First-principles data

Calculations on Ir7Tc2C (P-6m2, #187) with DFT (r2SCAN) yield a calculated band gap of 0.0 eV. With DFT (LDA), we obtain for tantalum disulfide (TaS2) (P63/mmc, #194) a density of 7.61 g/cm³ and a states at Fermi level of 0.75 per eV per atom. Experiment gives it a density of 6.86 g/cm³ (hexagonal). Calculations on DyIrSi2 (Cmcm) with DFT (PBEsol) yield a mean linear thermal expansion at 300 K in the full quasi-harmonic approximation by PBEsol of 8.0 10⁻⁶/K, a share of the other modes' expansion at 300 K that stiffening modes cancel, by PBEsol of 1 % and an absolute value of the mean linear thermal expansion at 300 K by PBEsol of 7.7 10⁻⁶/K. Calculations on strontium titanate (SrTiO3) (R3m, #160) with DFT (r2SCAN) yield a formation energy of -3.5 eV per atom. Experimentally, SrTiO3 (perovskite, Pm-3m) has a formation enthalpy of -397 kcal/mol (298 K). With r2SCAN, of the electrons alone, we obtain for AlRbSi2Te6 (P1, #1) a refractive index of 2.642 and a birefringence of 0.063. Calculations on Ta2LiS4 (P-3m1, #164) with DFT (PBEsol) yield a phonon-limited resistivity at 300 K along the best direction of 46.56 μΩ cm, a ratio of the highest to the lowest resistivity by direction of 18.94, a phonon-limited resistivity at 77 K by Ziman's formula of 9.90 μΩ cm, a rise of the phonon-limited resistivity with temperature at 300 K of 0.38 % per K, a Drude lifetime of the electrons at 300 K of 9.7 fs and a plasma energy in PBEsol of 2.72 eV. With DFT (r2SCAN), we obtain for Tl5MgCa4 (P4/mmm, #123) a share of sunlight that a flat surface absorbs of 24 %, a plasmonic quality −ε1/ε2 at 555 nm of 1.31, a reflectance at 555 nm of 68 %, a transmittance of daylight through a film 10 nm thick of 49 %, a contrast of the reflectance between polarisations at 555 nm of 1 points and a ratio of the second-greatest to the greatest of the three principal plasma energies of 1. Calculations on Pb2Cd2TbNa3 (Fmm2, #42) with PBEsol, at 300 K with vibrations yield a volume at 300 K with vibrations by PBEsol of 26.07 Å³ per atom. With DFT (r2SCAN), we obtain for Bi2AgRbO4 (C2/m, #12) an electronic permittivity of 4.31, a lowest optical vibration of 33 cm⁻¹ and a highest vibration at Γ, with the longitudinal shift of 587 cm⁻¹. Calculations on CdBa2O3 (Immm, #71) with DFT (r2SCAN) yield a net magnetic moment of 0.0 μB per atom. Calculations on NaBaCo2O4 (I-4) with r2SCAN+U yield a volume of 14 Å³ per atom. Calculations on Ba(N3)2 (I422) with DFT (r2SCAN) yield a volume of 17 Å³ per atom. Calculations on TaIn2Cl6 (I4/mmm, #139) with r2SCAN+rVV10 yield a calculated least direct gap of 0.42 eV. Calculations on thallium triiodide (TlI3) (R-3m, #166) with r2SCAN+rVV10 yield a lowest optical vibration of 38 cm⁻¹, a highest vibration at Γ, with the longitudinal shift of 161 cm⁻¹ and a frequency of Tl in step with its own copies of 49 cm⁻¹. Calculations on SrNI (C2/m, #12) with DFT (r2SCAN) yield a formation energy of -1.2 eV per atom. Calculations on ZnPtSc (Pnma, #62) with r2SCAN+rVV10 yield a share of sunlight that a flat surface absorbs of 39 %, a plasmonic quality −ε1/ε2 at 633 nm of 0.02, a reflectance at 633 nm of 54 %, a transmittance of daylight through a film 10 nm thick of 25 % and a contrast of the reflectance between polarisations at 633 nm of 11 points.